At the DFT-r2SCAN level, a Li-for-Cd substitution (site 4 of 4) in ordered Mg<sub>0.2</sub>Cd<sub>0.8</sub>Se<sub>0.6</sub>Te<sub>0.4</sub> (Cm) (1/12 substitution) shows a calculated max. energy gap near E<sub>F</sub> of 1.434 eV and a calculated energy gap between occupied and unoccupied states of 0.000 eV.

According to vdW-DF, a neutral Ti vacancy in KLaTi2O6 (P4/mmm) (40-atom cell) (remark: doubtful: the moment doesn't fit the electron count, so bands are partly filled on this k-mesh) has a calculated max. energy gap near E<sub>F</sub> of 1.934 eV and a calculated energy gap between occupied and unoccupied states of 0.000 eV.